Computed values

[DFT-r2SCAN] monoclinic La2Mg3Co2Al [Cm]: net magnetic moment = 0.00 μB/atom
[DFT-r2SCAN] tetragonal Sr2CuTe2F2 [P-4m2]: net magnetic moment = 0.00 μB/atom
[DFT-r2SCAN] monoclinic ordered FeSb0.5As1.5 [Pm]: net magnetic moment = 0.15 μB/atom
[r²SCAN+rVV10] LiCl2F8 [C2/c]: net magnetic moment = 0.09 μB/atom
[DFT-r2SCAN] tetragonal Nb2Co2Ir [P4/mbm]: net magnetic moment = 0.00 μB/atom
[r²SCAN+rVV10] Cu3MnTe4 [P-43m]: net magnetic moment = 0.00 μB/atom
[DFT-r2SCAN] cubic BaPu2O4 [Fd-3m]: net magnetic moment = 1.43 μB/atom
[r²SCAN+rVV10] hexagonal NbSeS [P6_3mc]: net magnetic moment = 0.00 μB/atom